Computed values

Calculations on the ordered Hf0.5Ti0.5O2(100) surface in P-421m (7.1 Å thick layer) with DFT (PBEsol) yield a surface energy of 1.1 J/m².
Calculations on a (100) slab of lead tin selenide PbSn4Se5 in I4/mmm (8.5 Å thick layer) with DFT (PBEsol) yield an ionization potential of 4.5 eV.